First-principles data

We ran r2SCAN+rVV10 on MgGa2S4 (R-3m) and found that its per-axis rms displacement of Mg atoms from equilibrium at 298 K is 0.117 Å, its per-axis rms displacement of Ga atoms from equilibrium at 298 K is 0.102 Å and its per-axis rms displacement of S atoms from equilibrium at 298 K is 0.105 Å.

When Na4UMo4O16 (I41/a) is calculated with r2SCAN+U, the per-axis rms displacement of Na atoms from equilibrium at 298 K is 0.126 Å, the per-axis rms displacement of U atoms from equilibrium at 298 K is 0.080 Å, the per-axis rms displacement of Mo atoms from equilibrium at 298 K is 0.091 Å and the per-axis rms displacement of O atoms from equilibrium at 298 K is 0.117 Å.

We ran DFT (r2SCAN) on NdPt5 intermetallic (P6/mmm, #191) and found that its per-axis rms displacement of Nd atoms from equilibrium at 298 K is 0.109 Å and its per-axis rms displacement of Pt atoms from equilibrium at 298 K is 0.079 Å.

When the strontium calcium yttrium sulfide SrCaY4S8 (R3m, #160) is calculated with r2SCAN+rVV10, the per-axis rms displacement of Sr atoms from equilibrium at 298 K is 0.119 Å, the per-axis rms displacement of Ca atoms from equilibrium at 298 K is 0.113 Å, the per-axis rms displacement of Y atoms from equilibrium at 298 K is 0.105 Å and the per-axis rms displacement of S atoms from equilibrium at 298 K is 0.112 Å.

When the lutetium yttrium oxide Lu5Y3O12 (I212121, #24) is calculated with DFT (r2SCAN), the per-axis rms displacement of Lu atoms from equilibrium at 298 K is 0.060 Å, the per-axis rms displacement of Y atoms from equilibrium at 298 K is 0.064 Å and the per-axis rms displacement of O atoms from equilibrium at 298 K is 0.073 Å.

When tetragonal KN3 (I4/mcm) is calculated with DFT (r2SCAN), the per-axis rms displacement of K atoms from equilibrium at 298 K is 0.142 Å and the per-axis rms displacement of N atoms from equilibrium at 298 K is 0.150 Å.

When Sn2Er2O7 pyrochlore is calculated with DFT (r2SCAN), the per-axis rms displacement of Er atoms from equilibrium at 298 K is 0.074 Å, the per-axis rms displacement of Sn atoms from equilibrium at 298 K is 0.052 Å and the per-axis rms displacement of O atoms from equilibrium at 298 K is 0.075 Å.

When the manganese aluminum iridium oxide MnAlIrO6 (P-31c, #163) is calculated with r2SCAN+U, the per-axis rms displacement of Mn atoms from equilibrium at 298 K is 0.054 Å, the per-axis rms displacement of Al atoms from equilibrium at 298 K is 0.062 Å, the per-axis rms displacement of Ir atoms from equilibrium at 298 K is 0.047 Å and the per-axis rms displacement of O atoms from equilibrium at 298 K is 0.067 Å.

We ran DFT (r2SCAN) on BaGdO2 (R-3m) and found that its per-axis rms displacement of Ba atoms from equilibrium at 298 K is 0.078 Å, its per-axis rms displacement of Gd atoms from equilibrium at 298 K is 0.069 Å and its per-axis rms displacement of O atoms from equilibrium at 298 K is 0.083 Å.

We ran DFT (r2SCAN) on ErAgPb (P-62m) and found that its per-axis rms displacement of Er atoms from equilibrium at 298 K is 0.101 Å, its per-axis rms displacement of Ag atoms from equilibrium at 298 K is 0.135 Å and its per-axis rms displacement of Pb atoms from equilibrium at 298 K is 0.105 Å.

We ran DFT (r2SCAN) on CsSbP2O8 (P-3, #147) and found that its per-axis rms displacement of Cs atoms from equilibrium at 298 K is 0.145 Å, its per-axis rms displacement of Sb atoms from equilibrium at 298 K is 0.077 Å, its per-axis rms displacement of P atoms from equilibrium at 298 K is 0.081 Å and its per-axis rms displacement of O atoms from equilibrium at 298 K is 0.106 Å.

We ran DFT (r2SCAN) on BaAsF5 (Pbcm, #57) and found that its per-axis rms displacement of Ba atoms from equilibrium at 298 K is 0.105 Å, its per-axis rms displacement of As atoms from equilibrium at 298 K is 0.119 Å and its per-axis rms displacement of F atoms from equilibrium at 298 K is 0.163 Å.

When SbSiTe3 (R-3, #148) is calculated with r2SCAN+rVV10, the per-axis rms displacement of Sb atoms from equilibrium at 298 K is 0.143 Å, the per-axis rms displacement of Si atoms from equilibrium at 298 K is 0.128 Å and the per-axis rms displacement of Te atoms from equilibrium at 298 K is 0.135 Å.

When Ni2ZrSb (P63/mmc) is calculated with DFT (r2SCAN), the per-axis rms displacement of Ni atoms from equilibrium at 298 K is 0.088 Å, the per-axis rms displacement of Zr atoms from equilibrium at 298 K is 0.070 Å and the per-axis rms displacement of Sb atoms from equilibrium at 298 K is 0.072 Å.

When KPO3NH3 (P21/c, #14) is calculated with DFT (r2SCAN), the per-axis rms displacement of K atoms from equilibrium at 298 K is 0.131 Å, the per-axis rms displacement of P atoms from equilibrium at 298 K is 0.106 Å, the per-axis rms displacement of O atoms from equilibrium at 298 K is 0.132 Å, the per-axis rms displacement of N atoms from equilibrium at 298 K is 0.119 Å and the per-axis rms displacement of H atoms from equilibrium at 298 K is 0.163 Å.

We ran DFT (r2SCAN) on the calcium bismuth fluoride CaBiF6 (R-3, #148) and found that its per-axis rms displacement of Ca atoms from equilibrium at 298 K is 0.122 Å, its per-axis rms displacement of Bi atoms from equilibrium at 298 K is 0.116 Å and its per-axis rms displacement of F atoms from equilibrium at 298 K is 0.177 Å.

When the terbium osmium iodide Tb6OsI10 (P-1, #2) is calculated with r2SCAN+rVV10, the per-axis rms displacement of Tb atoms from equilibrium at 298 K is 0.110 Å, the per-axis rms displacement of Os atoms from equilibrium at 298 K is 0.092 Å and the per-axis rms displacement of I atoms from equilibrium at 298 K is 0.139 Å.

We ran DFT (r2SCAN) on sodalite-type Mg4P6N12S and found that its per-axis rms displacement of Mg atoms from equilibrium at 298 K is 0.076 Å, its per-axis rms displacement of P atoms from equilibrium at 298 K is 0.054 Å, its per-axis rms displacement of N atoms from equilibrium at 298 K is 0.069 Å and its per-axis rms displacement of S atoms from equilibrium at 298 K is 0.081 Å.

When Nd2O2Se (P-3m1) is calculated with DFT (r2SCAN), the per-axis rms displacement of Nd atoms from equilibrium at 298 K is 0.067 Å, the per-axis rms displacement of O atoms from equilibrium at 298 K is 0.079 Å and the per-axis rms displacement of Se atoms from equilibrium at 298 K is 0.077 Å.

We ran r2SCAN+rVV10 on Ag2SiTe3 (Cmc21, #36) and found that its per-axis rms displacement of Ag atoms from equilibrium at 298 K is 0.195 Å, its per-axis rms displacement of Si atoms from equilibrium at 298 K is 0.119 Å and its per-axis rms displacement of Te atoms from equilibrium at 298 K is 0.144 Å.

We ran DFT (r2SCAN) on MnFe3Al4 intermetallic (P4/mmm, #123) and found that its per-axis rms displacement of Mn atoms from equilibrium at 298 K is 0.066 Å, its per-axis rms displacement of Fe atoms from equilibrium at 298 K is 0.072 Å and its per-axis rms displacement of Al atoms from equilibrium at 298 K is 0.071 Å.

We ran r2SCAN+rVV10 on BaCd2P2 (P-3m1) and found that its per-axis rms displacement of Ba atoms from equilibrium at 298 K is 0.093 Å, its per-axis rms displacement of Cd atoms from equilibrium at 298 K is 0.104 Å and its per-axis rms displacement of P atoms from equilibrium at 298 K is 0.090 Å.

When Sr3CaMn2O8 (P4mm) is calculated with r2SCAN+U, the per-axis rms displacement of Sr atoms from equilibrium at 298 K is 0.067 Å, the per-axis rms displacement of Ca atoms from equilibrium at 298 K is 0.090 Å, the per-axis rms displacement of Mn atoms from equilibrium at 298 K is 0.052 Å and the per-axis rms displacement of O atoms from equilibrium at 298 K is 0.086 Å.

When the magnesium manganese gallium selenide MgMnGa4Se8 (P-4, #81) is calculated with r2SCAN+rVV10, the per-axis rms displacement of Mg atoms from equilibrium at 298 K is 0.120 Å, the per-axis rms displacement of Mn atoms from equilibrium at 298 K is 0.119 Å, the per-axis rms displacement of Ga atoms from equilibrium at 298 K is 0.108 Å and the per-axis rms displacement of Se atoms from equilibrium at 298 K is 0.108 Å.